We ran r2SCAN+rVV10 on Cs₂PbC₁₄Bi₆ (space group P6/m) and found that its crystal density is 6.02 g/cm^3, its E_coh per atom is 5.61 eV atom⁻¹ and its total DOS at the Fermi energy is 0.31 per eV per atom.

We ran band alignment (HSE06, as a correction to r2SCAN+rVV10) on Mg₁₀ZnO₁₀(OH)F(0001) surface (space group R3m) (against: CdTe) (remark: from the mean of two unlike faces) and found that its HSE06 conduction band offset relative to CdTe for the most stable surface is 0.37 eV, its HSE06 hole injection barrier from CdTe at the lowest-energy surface is 2.49 eV and its minimum band offset relative to CdTe (HSE06) is 0.37 eV.

When Ge₂Nb₃Te₅ (space group Pm3̄m) is calculated with r2SCAN (remark: the magnetic order is undecided), the magnetic moment per atom is 0.2 μB/atom.

We ran r2SCAN on La₂Al₉ (space group Cmcm) and found that its magnetic moment per atom is 0.0 μB/atom.

When Cs₃BiSe₃ (space group P2₁3) is calculated with r2SCAN+rVV10, the crystal density is 4.79 g/cm^3, the E_hull (compound itself excluded from the hull) is -57 meV per atom and the E_coh per atom is 3.01 eV atom⁻¹.

When Ti₂W₂AlC₃ (space group P6₃/mmc) is calculated with r2SCAN, the K_0 is 253 GPa.

We ran HSE06 on PaVO5 (space group Pnma) and found that its calculated VBM–CBM gap is 4.5 eV.

We ran r2SCAN on K₆Na₃Al₃H₄F₁₄ (space group Immm) and found that its crystal density is 2.75 g/cm^3 and its E_coh per atom is 4.13 eV atom⁻¹.

We ran r2SCAN on CsBa₂La₄Al₃Ti₂Ta₂O₂₂ (space group Cmcm) and found that its elongation of the equilibrium crystal habit is 1.02, its flatness of the Wulff polyhedron is 3.65, its area fraction of the dominant facet family in the Wulff shape is 65 %, its average surface energy of the equilibrium crystal shape is 0.65 J m-2, its energy of formation of a 5 nm nanocrystal is -3.338 eV atom⁻¹ and its sphericity of the Wulff shape is 0.68.

When Y₆IrAl (space group Pmc2₁) is calculated with r2SCAN, the K_0 is 54 GPa.

When RaIrO₃ (space group Pnma) is calculated with r2SCAN, the atomic volume is 15 A^3/atom.

We ran HSE06 on CaMg15O16 (space group Cmmm) and found that its magnetic moment per atom is 0.0 μB/atom.

We ran r2SCANh on a neutral Zn vacancy defect (Vac(Zn)) in Zn₂OH(OH) (space group Pmn2₁) (Zn-rich) and found that its energy of formation is 0.1 eV.

We ran r2SCAN on KSiAsTe (space group P2₁/c) and found that its atomic volume is 33 A^3/atom.

When Y₂NiRhAs₂ (space group Pmmn) is calculated with r2SCAN, the atomic volume is 19 A^3/atom.

When CeRu₂P₂(001) surface (space group I4/mmm) is calculated with r2SCAN, the specific surface energy is 1.2 J m-2.

When Cs₂Ba₄Ag₂₀Au₃ (space group R3m) is calculated with r2SCAN+rVV10, the magnetic moment per atom is 0.0 μB/atom.

We ran PBEsol on ZrRuBeSi (space group F4̄3m) and found that its formation energy is -0.4 eV atom⁻¹.

When phosphorus pentafluoride (space group P6₃/mmc) is calculated with DD-r2SCANH, the smallest vertical gap relative to the band gap E_g, both from DD-r2SCANH is 0.00 eV.

When Ti₂TaRe₂Au₂(001) surface (space group I4/mmm) is calculated with r2SCAN, the specific surface energy is 1.6 J m-2.

When Cs₂AgLaCl₆ (space group Fm3̄m) is calculated with r2SCAN, the ion-clamped dielectric constant (r²SCAN) is 2.99.

We ran r2SCAN on BPH (space group R3m) and found that its atomic volume is 11 A^3/atom.

When TlNi₁₅CrSi₇O₃₂ (space group Cm) is calculated with r2SCAN+U (remark: the magnetic order is undecided), the maximum on-site magnetic moment is 2.35 μ_B, the volume magnetization μ_0M is 0.02 T and the energy change from FM to the most stable non-FM ordering is -2 meV per magnetic atom.

We ran r2SCAN on double perovskite strontium zinc tungstate(101̄) surface (space group P2₁/c) and found that its specific surface energy is 1.0 J m-2.

We ran RPBE on MgCr₂Pd₅Pt₄(001) surface (space group P4/mmm) and found that its ΔE_O (RPBE) is 0.56 eV, its adsorption energy of CO calculated with the RPBE functional is -1.23 eV and its difference in adsorption energy (O minus CO) calculated with the RPBE functional is 1.80 eV.

We ran the study of adsorption in HSE06 (starting from r2SCAN+rVV10's structures) on the (101) surface of ThGeS4 (space group I41/a) and found that its CO adsorption energy (HSE06) is -0.51 eV.

When bismuth niobate (space group P2/c) is calculated with r2SCAN, the crystal density is 7.66 g/cm^3, the E_hull (compound itself excluded from the hull) is 17 meV per atom and the E_coh per atom is 5.63 eV atom⁻¹. Experiment gives BiNbO4 (phase not stated) a density of 7.297 g/cm³ (from XRD lattice parameters).

When Cr₂MnGeC₆Te₂ (space group P3m1) is calculated with r2SCAN (remark: the magnetic order is undecided), the energy change from FM to the most stable non-FM ordering is -88 meV per magnetic atom.

We ran r2SCAN+rVV10 on Na₃TlLa₃YSe₈ (space group R3̄m) and found that its crystal density is 5.17 g/cm^3, its E_hull (compound itself excluded from the hull) is 15 meV per atom and its E_coh per atom is 4.68 eV atom⁻¹.

We ran r2SCAN on Ti₁₅O₁₄N₇ (space group P3̄) and found that its magnetic moment per atom is 0.0 μB/atom.

When ordered Ba₀.₅Sr₀.₅MgTaN₃ (space group Pmmn) is calculated with r2SCAN, the formation energy is -1.3 eV atom⁻¹.

We ran r2SCAN+rVV10 on Ag19Te2 (space group P-4m2) and found that its crystal density is 9.50 g/cm^3, its E_hull (compound itself excluded from the hull) is 45 meV per atom, its E_coh per atom is 3.08 eV atom⁻¹ and its total DOS at the Fermi energy is 0.32 per eV per atom.